Simulation summary

HSE06 + spin-orbit coupling run on In₀.₆₂₅Ga₀.₃₇₅P/Al₀.₀₆₂₅Ga₀.₉₃₇₅As interface (substrate: Al₀.₂₅Ga₀.₇₅As(001)) finished: conduction band offset E_c(Al₀.₀₆₂₅Ga₀.₉₃₇₅As) − E_c(In₀.₆₂₅Ga₀.₃₇₅P) = 0.00436 eV, valence band offset E_v(In₀.₆₂₅Ga₀.₃₇₅P) − E_v(Al₀.₀₆₂₅Ga₀.₉₃₇₅As) = -0.379 eV, calculated energy gap of In₀.₆₂₅Ga₀.₃₇₅P = 1.74 eV, calculated energy gap of Al₀.₀₆₂₅Ga₀.₉₃₇₅As = 1.37 eV
r²SCAN+rVV10 with HSE06 band edges run on cubic Ca (100) on chalcopyrite MgGeP₂ (110) (remark: this method failed a lab check: a barrier's change between two metals on one substrate) finished: Schottky barrier height for electrons = 0.324 eV, Schottky barrier height for holes = 1.76 eV
r²SCAN+rVV10 with HSE06 band edges run on Fm-3m CaO(100) on Fm-3m MgO(100) finished: valence band offset E_v(CaO) − E_v(MgO) = 0.789 eV, conduction band offset E_c(CaO) − E_c(MgO) = -0.592 eV
r²SCAN+rVV10 with HSE06 band edges run on Pd(111) on Y2SiO5(−111) (X2 oxyorthosilicate structure) finished: Schottky barrier height for electrons = 3.71 eV
r²SCAN+rVV10 run on film of fcc Rh (111) on fcc Cu (111), lattice match 4 finished: interface separation energy = 3.89 J/m2, d_min (film–substrate) = 2.43 Å, work function of Rh minus that of Cu = 0.334 eV
r²SCAN+rVV10 run on C2/m Ni3Sn4(001) on Fd-3m LiGa(100) finished: interface separation energy = 1.64 J/m2, d_min (film–substrate) = 2.34 Å, work function of Ni₃Sn₄ minus that of LiGa = 0.672 eV
HSE06 with r²SCAN's spin-orbit shift run on 1L-SnS₂/1L-GeSe (remark: unreliable, as it has next to no gap) finished: calculated energy gap of GeSe = 1.82 eV, calculated energy gap of SnS₂ = 2.46 eV
r²SCAN+rVV10 run on film of rutile IrO₂ (101) on cubic CsAu (110) (remark: this method failed a lab check: work of separation) finished: interface separation energy = 0.977 J/m2
r²SCAN+rVV10 run on film of pyrite-type PdSb₂ (110) on fluorite-type UN₂ (110) (remark: this method failed a lab check: work of separation) finished: interface separation energy = 1.52 J/m2
r²SCAN+rVV10 run on film of tetragonal AgGaSe₂ (110) on tetragonal BaTiO₃ (110) finished: interface separation energy = 0.934 J/m2, d_min (film–substrate) = 1.89 Å, interfacial dipole = 1.78 eV
r²SCAN+rVV10 run on film of cubic La (110) on orthorhombic NdRhO₃ (100) (remark: this method failed a lab check: work of separation) finished: interface separation energy = 4.74 J/m2
r²SCAN+rVV10 run on film of C15 MgCu₂ (110) on fcc Al (111), lattice match 3 finished: interface separation energy = 2.72 J/m2, d_min (film–substrate) = 2.35 Å, work function of MgCu₂ minus that of Al = 0.0817 eV
r²SCAN with HSE06 band edges run on Ba3Pt on amorphous SiO2 (remark: a learned potential made the glass; doubtful) finished: Schottky barrier height for holes = 6.54 eV
DFT-r2SCAN run on LaSi2 on InP(110) finished: interfacial energy = -0.517 J/m2
r²SCAN+rVV10 run on film of rhombohedral KLuS₂ (101̄1) on TiO₂ (100) (P4₂/mnm) finished: interface separation energy = 0.276 J/m2, d_min (film–substrate) = 2.70 Å, interfacial dipole = -1.14 eV
DFT-r2SCAN run on ZrN/InP (110) finished: interfacial energy = 1.49 J/m2